| Formula | Case | Functional | Remark | Energy change per molecule on reaction of the gas with the uncoated surface (negative if energy is released) [eV] |
|---|---|---|---|---|
| (111) face of bare copper | ordered monolayer of the phosphonic acid C18H39O3P (R-PO(OH)2 → RPO3H* + ½ H2, R = octadecyl), 3.64 molecules per nm², 1 per cell | optB88-vdW on rev-vdW-DF2 geometries | not checked against measurements | -3.49 |